According to PET-OMat-S (machine-learned potential), AuCu5Sn6 in P-31m (remark: without LO-TO splitting) has a maximum zone-center phonon frequency (no LO-TO splitting) of 223 cm⁻¹.
According to PBEsol, HgGe2S2 in R-3m (remark: without LO-TO splitting) has a maximum zone-center phonon frequency (no LO-TO splitting) of 337 cm⁻¹.
According to PET-OMat-S (machine-learned potential), SrCo2GeP in I4mm (remark: without LO-TO splitting) has a maximum zone-center phonon frequency (no LO-TO splitting) of 377 cm⁻¹.
At the PBEsol level, HfFeGe in P4/nmm (remark: without LO-TO splitting) shows a maximum zone-center phonon frequency (no LO-TO splitting) of 308 cm⁻¹.
According to PBEsol, K2Li2HfSe4 in C2/m (remark: without LO-TO splitting) has a maximum zone-center phonon frequency (no LO-TO splitting) of 427 cm⁻¹.
According to PET-OMAD-S (machine-learned potential), Al6PAs5 in Cm (remark: without LO-TO splitting) has a maximum zone-center phonon frequency (no LO-TO splitting) of 402 cm⁻¹.
According to PBEsol, VNbO4 in C2/m (remark: without LO-TO splitting) has a maximum zone-center phonon frequency (no LO-TO splitting) of 741 cm⁻¹.
According to EAM (force field), Co3Pt3Ni in R3m (remark: without LO-TO splitting) has a maximum zone-center phonon frequency (no LO-TO splitting) of 293 cm⁻¹.